With WC, we obtain for N substituting for O in Hf3ZrO (space group Pm-3m) (25% N) a mean density of states in a window of roughly ±0.4 eV centred on E<sub>F</sub> of 0.767 states/eV per atom.
With r²SCAN+D3(BJ), we obtain for Hf<sub>2</sub>Te<sub>6</sub>V (space group C2/m) (remark: doubtful: it includes the strain energy of another functional's geometry) a formation energy from the elements of -0.71 eV/atom.